Compound, Symmetry, System, Method, Remark, Result
OsRb2Cl6, I4/mmm, -, r2SCAN+rVV10, -, EFG tensor eigenvalue Vzz for Os 35.0 ×10²¹ V/m²; EFG asymmetry parameter η at the Os site 0.00
amorphous O63.64La18.18Si18.18, -, "Cu interstitial defect (Cu_i), averaged over sites", hybrid DFT (HSE06), this method missed its lab check; a learned potential made the glass; only 1 of 6 sites gave a value, "vertical defect level above Ev, charge state +3 to +2 1.53 eV; vertical (Franck–Condon) +3 → +2 transition level below the CBM 4.37 eV; vertical defect level above Ev, charge state +2 to +3 -1.03 eV; vertical (Franck–Condon) +2 → +3 transition level below the CBM 6.92 eV"
Co3Zr2Y, P4/mmm, -, r2SCAN with spin–orbit coupling, -, orbital contribution to the Y magnetic moment with spins oriented along the c axis -0.009 μ_B; orbital contribution to the Zr magnetic moment with spins oriented along the c axis -0.013 μ_B; local orbital moment on Y for spin quantisation along the a axis -0.008 μ_B; local orbital moment on Zr for spin quantisation along the a axis -0.014 μ_B
Al2PdIr, P4/mmm, -, DFT (r2SCAN), -, EFG tensor eigenvalue Vzz for Ir -10.1 ×10²¹ V/m²; EFG asymmetry parameter η at the Ir site 0.00; magnitude of the Ir quadrupole coupling constant 198 MHz; highest nuclear quadrupole resonance frequency of iridium 99.2 MHz
Al2ZnIr2NiTi3, Amm2, -, DFT (r2SCAN), -, EFG tensor eigenvalue Vzz for Ir 17.8 ×10²¹ V/m²; EFG asymmetry parameter η at the Ir site 0.17
orthorhombic LaAsTe(001)/marcasite-type OsSb2(010), -, -, r2SCAN+rVV10 with HSE06 band edges, this method missed its lab check, VBM of LaAsTe relative to OsSb2 0.41 eV
WAgCa2O6, P1, -, r2SCAN shifted to the HSE06 gap, -, direct contribution to the absorption coefficient at 589 nm 7.2 per μm; maximum theoretical PV efficiency for a 0.5-micrometer-thick absorber (direct absorption only) 23.5 %
ordered Ba0.5Sr0.5O, R-3m, substitutional Fe on the Sr site (Fe_Sr), r2SCAN with HSE06 band edges, -, 300 K emission peak width (FWHM) for capture of a CBM electron by the +2 charge state 0.74 eV
ordered CdTe0.2S0.8, R3m, -, r2SCAN+rVV10, -, vibrational Helmholtz energy A_vib at 200 K -3 meV/atom
cubic SiGe(110) on a cubic SrN2O6(110) substrate, -, -, r2SCAN+rVV10, -, interfacial dipole energy 0.70 eV
Ir2FeSr2, Immm, -, DFT (r2SCAN), -, EFG tensor eigenvalue Vzz for Ir -22.0 ×10²¹ V/m²; EFG asymmetry parameter η at the Ir site 0.72; magnitude of the Ir quadrupole coupling constant 433 MHz; highest nuclear quadrupole resonance frequency of iridium 235 MHz
SnPt2Sr2, C2/c, -, DFT (r2SCAN), -, EFG tensor eigenvalue Vzz for Pt 31.1 ×10²¹ V/m²; EFG asymmetry parameter η at the Pt site 0.48